{"compound": "Ga4La2Pd3Zn", "space_group": "P-4m2, #115", "method": "r2SCAN meta-GGA", "absorption cross section per unit volume of a small sphere in water from 400 to 700 nm [μm²/μm³]": 26, "absorption cross section per unit volume of a small sphere in water from 700 to 1350 nm [μm²/μm³]": 5.2}
{"compound": "Ga6InZn2", "space_group": "P4/mmm, #123", "method": "r2SCAN meta-GGA", "absorption cross section per unit volume of a small sphere in water from 400 to 700 nm [μm²/μm³]": 2.8, "absorption cross section per unit volume of a small sphere in water from 700 to 1350 nm [μm²/μm³]": 0.90}
{"compound": "InPrRh", "space_group": "P-62m, #189", "method": "r2SCAN meta-GGA", "absorption cross section per unit volume of a small sphere in water from 400 to 700 nm [μm²/μm³]": 15, "absorption cross section per unit volume of a small sphere in water from 700 to 1350 nm [μm²/μm³]": 6.5}
{"compound": "Al9Sc2Ta", "space_group": "P4/mmm, #123", "method": "r2SCAN meta-GGA", "absorption cross section per unit volume of a small sphere in water from 400 to 700 nm [μm²/μm³]": 14, "absorption cross section per unit volume of a small sphere in water from 700 to 1350 nm [μm²/μm³]": 5.1}
{"compound": "LiTe2V", "space_group": "C2/m, #12", "method": "r2SCAN meta-GGA", "absorption cross section per unit volume of a small sphere in water from 400 to 700 nm [μm²/μm³]": 9.9, "absorption cross section per unit volume of a small sphere in water from 700 to 1350 nm [μm²/μm³]": 4.9}
{"compound": "BaIrSnZn2", "space_group": "P4/mmm, #123", "method": "r2SCAN meta-GGA", "absorption cross section per unit volume of a small sphere in water from 400 to 700 nm [μm²/μm³]": 12, "absorption cross section per unit volume of a small sphere in water from 700 to 1350 nm [μm²/μm³]": 5.7}
{"compound": "AlCa3Zn", "space_group": "Cmcm, #63", "method": "r2SCAN meta-GGA", "absorption cross section per unit volume of a small sphere in water from 400 to 700 nm [μm²/μm³]": 35, "absorption cross section per unit volume of a small sphere in water from 700 to 1350 nm [μm²/μm³]": 5.9}
{"compound": "AgAl2Cu2Zn2", "space_group": "C2/m, #12", "method": "r2SCAN meta-GGA", "absorption cross section per unit volume of a small sphere in water from 400 to 700 nm [μm²/μm³]": 13, "absorption cross section per unit volume of a small sphere in water from 700 to 1350 nm [μm²/μm³]": 2.6}
{"compound": "Al3Pt4Sr2Zn", "space_group": "P-4m2, #115", "method": "r2SCAN meta-GGA", "absorption cross section per unit volume of a small sphere in water from 400 to 700 nm [μm²/μm³]": 28, "absorption cross section per unit volume of a small sphere in water from 700 to 1350 nm [μm²/μm³]": 5.1}
{"compound": "CuNi3", "space_group": "Pmmm, #47", "method": "r2SCAN meta-GGA", "absorption cross section per unit volume of a small sphere in water from 400 to 700 nm [μm²/μm³]": 17, "absorption cross section per unit volume of a small sphere in water from 700 to 1350 nm [μm²/μm³]": 3.4}
{"compound": "BaAgInBi2", "space_group": "I-4m2", "method": "r2SCAN+rVV10", "absorption cross section per unit volume of a small sphere in water from 400 to 700 nm [μm²/μm³]": 10, "absorption cross section per unit volume of a small sphere in water from 700 to 1350 nm [μm²/μm³]": 3.2}
{"compound": "Au3Y2Zn2", "space_group": "Cmcm, #63", "method": "r2SCAN meta-GGA", "absorption cross section per unit volume of a small sphere in water from 400 to 700 nm [μm²/μm³]": 24, "absorption cross section per unit volume of a small sphere in water from 700 to 1350 nm [μm²/μm³]": 3.7}
{"compound": "Ag5Al2", "space_group": "C2/m, #12", "method": "r2SCAN meta-GGA", "absorption cross section per unit volume of a small sphere in water from 400 to 700 nm [μm²/μm³]": 19, "absorption cross section per unit volume of a small sphere in water from 700 to 1350 nm [μm²/μm³]": 3.1}
{"compound": "CeCu2KP2", "space_group": "P-3m1, #164", "method": "r2SCAN meta-GGA", "absorption cross section per unit volume of a small sphere in water from 400 to 700 nm [μm²/μm³]": 11, "absorption cross section per unit volume of a small sphere in water from 700 to 1350 nm [μm²/μm³]": 1.8}
{"compound": "GaInIr", "space_group": "Pnma, #62", "method": "r2SCAN meta-GGA", "absorption cross section per unit volume of a small sphere in water from 400 to 700 nm [μm²/μm³]": 14, "absorption cross section per unit volume of a small sphere in water from 700 to 1350 nm [μm²/μm³]": 6.3}
{"compound": "Ca2YNi6Zn9", "space_group": "P6/mmm", "method": "r2SCAN meta-GGA", "absorption cross section per unit volume of a small sphere in water from 400 to 700 nm [μm²/μm³]": 21, "absorption cross section per unit volume of a small sphere in water from 700 to 1350 nm [μm²/μm³]": 5.2}
{"compound": "Ag4Ca3Cu2", "space_group": "C2/m, #12", "method": "r2SCAN meta-GGA", "absorption cross section per unit volume of a small sphere in water from 400 to 700 nm [μm²/μm³]": 30, "absorption cross section per unit volume of a small sphere in water from 700 to 1350 nm [μm²/μm³]": 6.1}
{"compound": "AlMg2Rh4Sn", "space_group": "P4/mmm, #123", "method": "r2SCAN meta-GGA", "absorption cross section per unit volume of a small sphere in water from 400 to 700 nm [μm²/μm³]": 18, "absorption cross section per unit volume of a small sphere in water from 700 to 1350 nm [μm²/μm³]": 5.7}
{"compound": "Bi2Cu2O4ScTe2", "space_group": "I4/mmm, #139", "method": "r2SCAN+rVV10", "absorption cross section per unit volume of a small sphere in water from 400 to 700 nm [μm²/μm³]": 5.1, "absorption cross section per unit volume of a small sphere in water from 700 to 1350 nm [μm²/μm³]": 11}
{"compound": "GaGeTe3Tl", "space_group": "Cmcm, #63", "method": "r2SCAN+rVV10", "absorption cross section per unit volume of a small sphere in water from 400 to 700 nm [μm²/μm³]": 6.5, "absorption cross section per unit volume of a small sphere in water from 700 to 1350 nm [μm²/μm³]": 1.0}
{"compound": "AlSc2Zn", "space_group": "Fm-3m, #225", "method": "r2SCAN meta-GGA", "absorption cross section per unit volume of a small sphere in water from 400 to 700 nm [μm²/μm³]": 16, "absorption cross section per unit volume of a small sphere in water from 700 to 1350 nm [μm²/μm³]": 3.0}
{"compound": "AlCuSc", "space_group": "P-62m, #189", "method": "r2SCAN meta-GGA", "absorption cross section per unit volume of a small sphere in water from 400 to 700 nm [μm²/μm³]": 18, "absorption cross section per unit volume of a small sphere in water from 700 to 1350 nm [μm²/μm³]": 4.8}
{"compound": "YZn10Ga2", "space_group": "Fmmm", "method": "r2SCAN meta-GGA", "absorption cross section per unit volume of a small sphere in water from 400 to 700 nm [μm²/μm³]": 7.0, "absorption cross section per unit volume of a small sphere in water from 700 to 1350 nm [μm²/μm³]": 2.7}
{"compound": "Y2CoSn6", "space_group": "Cmmm", "method": "r2SCAN meta-GGA", "absorption cross section per unit volume of a small sphere in water from 400 to 700 nm [μm²/μm³]": 13, "absorption cross section per unit volume of a small sphere in water from 700 to 1350 nm [μm²/μm³]": 5.3}